- triclinic Ge4SSe3 (P-1, No. 2), Pt in an interstitial position, an ordered alloy: HSE06 hybrid DFT minimum Pt–S interatomic distance in charge state +2 2.37 Å, minimum Pt–S interatomic distance in charge state 0 2.28 Å